PBE+U gives CsCaVF7 (space group Cmcm) a net magnetic moment of 0.10 μB per atom. DFT (PBE) gives WTa (space group Cmmm) a longest distance from Ta to its first shell of neighbours of 2.819 Å. DFT (PBEsol) gives Hf2ZrPb3O9 (space group Cmmm) (remark: doubtful) a mean electron effective mass of 0.27 electron masses. MACE-MPA-0 (machine-learned potential) predicts that Ge2SnZrO6 (space group Fm-3m) has a volume of 13.8 Å³ per atom. rSCAN gives Ti3HfSi3Ge (space group Pm) (+2.4% isotropic strain within the (010) plane) a density of states within about 0.2 eV of the Fermi level of 0.301 states/eV per atom, an energy relative to the unstrained cell of 14.24 meV/atom and a mean in-plane stress, positive in tension of 6.035 GPa. DFT (PBEsol) gives C5HfN8 (space group I-4) a hole mass (harmonic mean over directions) of 2.983 m_e. DFT (PBE) gives Al2GaBN4 (space group P3m1) a hole mass (harmonic mean over directions) of 0.781 m_e. GW (G0W0@PBE) predicts that Ti2CaSrO6 (space group I-42m) (-4.5% isotropic strain within the (001) plane) has a calculated smallest direct gap of 3.995 eV. rev-vdW-DF2 predicts that ReWS2Te2 (space group Pmn2_1) has a volume of 21.6 Å³ per atom. DFT (r2SCAN) gives HfSiC2 (space group P3m1) (remark: without LO-TO splitting) a highest zone-center phonon frequency of 831 cm⁻¹. DFT (PBEsol) predicts that VTi3O8 (space group Cmmm) has a lattice constant a of 6.461 Å, a lattice constant b of 6.494 Å, a lattice constant c of 5.828 Å, a density of 4.380 g/cm³, a mean distance to the nearest neighbour of 1.925 Å and a shortest distance from V to its first shell of neighbours of 1.903 Å. PBE+U gives MnCs3F5 (space group P4/mbm) a lattice constant a of 7.967 Å and a lattice constant c of 6.998 Å. DFT-LDA gives PdMn (space group Pm-3m) (remark: not the ground state; doubtful) a spin polarisation near the Fermi level of -48.17 %. DFT (PBEsol) predicts that Ru3MoTi2 (space group P4/mmm) has a volume of 14.2 Å³ per atom. AM05 gives NbTaO5 (space group Pmc2_1) a calculated band gap of 2.54 eV. DFT (PBEsol) gives ZrHfSi2O8 (space group I-4m2) (-0.8% axial strain in the [100] direction) a volume of 10.8 Å³ per atom.